r2SCAN meta-GGA gives La3Cu2In3 (space group P-62m) a ρ × λ (worst axis) of 36.8 ×10⁻¹⁶ Ω m².
r2SCAN meta-GGA gives PtCo₄ (space group I4/m, no. 87) a ρ × λ (worst axis) of 8.13 ×10⁻¹⁶ Ω m² and a current spin polarisation P of 51 %.
r2SCAN meta-GGA gives CoFeYP₂ (space group I-4m2, no. 119) a ρ × λ (worst axis) of 36.2 ×10⁻¹⁶ Ω m².
r2SCAN meta-GGA predicts that PbRh₆U (space group P4/mmm, no. 123) has a ρ × λ (worst axis) of 11.0 ×10⁻¹⁶ Ω m².
r2SCAN meta-GGA predicts that Zn₂PtPd₆ (space group P4₂/mnm, no. 136) has a ρ × λ (worst axis) of 19.8 ×10⁻¹⁶ Ω m² and a current spin polarisation P of 25 %.
r2SCAN meta-GGA predicts that CoYLa₂Ca (space group P4/mmm, no. 123) has a ρ × λ (worst axis) of 19.3 ×10⁻¹⁶ Ω m².
r2SCAN meta-GGA gives Mg3Cu5 (space group P4/mmm) a ρ × λ (worst axis) of 9.46 ×10⁻¹⁶ Ω m².
r2SCAN meta-GGA predicts that SnFe₈ (space group I4/mmm, no. 139) has a ρ × λ (worst axis) of 11.7 ×10⁻¹⁶ Ω m² and a current spin polarisation P of 70 %.
r2SCAN meta-GGA predicts that AlCuZr (space group Imma, no. 74) has a ρ × λ (worst axis) of 18.3 ×10⁻¹⁶ Ω m² and a current spin polarisation P of -6 %.
r2SCAN meta-GGA predicts that ZrRhSi (space group P21/m) has a ρ × λ (worst axis) of 49.9 ×10⁻¹⁶ Ω m².
r2SCAN meta-GGA predicts that PdCo₄S₈ (space group C2/m, no. 12) has a ρ × λ (worst axis) of 126 ×10⁻¹⁶ Ω m².
r2SCAN meta-GGA gives ZnAu₄Mg₃ (space group P4/mmm, no. 123) a ρ × λ (worst axis) of 11.9 ×10⁻¹⁶ Ω m².
r2SCAN meta-GGA predicts that AuPd₂Ni (space group R-3m, no. 166) has a ρ × λ (worst axis) of 15.6 ×10⁻¹⁶ Ω m² and a current spin polarisation P of 23 %.
r2SCAN meta-GGA gives V₇Ta₃Si₆ (space group P-62m, no. 189) a ρ × λ (worst axis) of 37.6 ×10⁻¹⁶ Ω m² and a current spin polarisation P of -21 %.
r2SCAN meta-GGA predicts that Rh₃RuLa₈ (space group C222, no. 21) has a ρ × λ (worst axis) of 34.0 ×10⁻¹⁶ Ω m².
r2SCAN meta-GGA predicts that CoIr3 (space group I4/mmm) has a ρ × λ (worst axis) of 8.38 ×10⁻¹⁶ Ω m² and a current spin polarisation P of -15 %.
r2SCAN meta-GGA predicts that BaGe₆ (space group Cmcm, no. 63) has a ρ × λ (worst axis) of 97.6 ×10⁻¹⁶ Ω m².
r2SCAN meta-GGA predicts that SmNiAs (space group P-6m2) has a ρ × λ (worst axis) of 19.4 ×10⁻¹⁶ Ω m².
r2SCAN meta-GGA gives Sn₄Cu₃NiLa₂ (space group P-4m2, no. 115) a ρ × λ (worst axis) of 27.4 ×10⁻¹⁶ Ω m².
r2SCAN+rVV10 gives Bi3Te2Se2 (space group C2/m) a ρ × λ (worst axis) of 52.3 ×10⁻¹⁶ Ω m².
r2SCAN meta-GGA gives In₂Cu₃NiHf₂ (space group P3m1, no. 156) a ρ × λ (worst axis) of 34.9 ×10⁻¹⁶ Ω m².
r2SCAN meta-GGA gives Zn₆Fe₂Mn (space group C2/m, no. 12) a ρ × λ (worst axis) of 13.7 ×10⁻¹⁶ Ω m² and a current spin polarisation P of 70 %.
r2SCAN meta-GGA predicts that Y4MgZn (space group P4/mmm) has a ρ × λ (worst axis) of 67.8 ×10⁻¹⁶ Ω m².
r2SCAN meta-GGA gives Zn₄Cu₃Ir₂ (space group C2/m, no. 12) a ρ × λ (worst axis) of 24.0 ×10⁻¹⁶ Ω m².
r2SCAN+rVV10 gives In₄Te₃Se (space group P2/c, no. 13) a ρ × λ (worst axis) of 15.1 ×10⁻¹⁶ Ω m².
r2SCAN meta-GGA predicts that BaPdZn2 (space group R-3m) has a ρ × λ (worst axis) of 34.0 ×10⁻¹⁶ Ω m².
r2SCAN meta-GGA gives AlAuMn₄C₂ (space group P-6m2, no. 187) a ρ × λ (worst axis) of 63.2 ×10⁻¹⁶ Ω m².
r2SCAN meta-GGA predicts that PtIr₂La₆N (space group P2₁/c, no. 14) has a ρ × λ (worst axis) of 38.5 ×10⁻¹⁶ Ω m².
r2SCAN meta-GGA predicts that Ru₅Ta (space group Cmmm, no. 65) has a ρ × λ (worst axis) of 9.24 ×10⁻¹⁶ Ω m².
r2SCAN meta-GGA gives AlY₂Si₂ (space group P4/mbm, no. 127) a ρ × λ (worst axis) of 27.5 ×10⁻¹⁶ Ω m².
r2SCAN meta-GGA gives In₈Ag₃La₃ (space group Immm, no. 71) a ρ × λ (worst axis) of 65.9 ×10⁻¹⁶ Ω m².
r2SCAN meta-GGA predicts that Au₂Pd₇ (space group P-31m, no. 162) has a ρ × λ (worst axis) of 8.92 ×10⁻¹⁶ Ω m² and a current spin polarisation P of 12 %.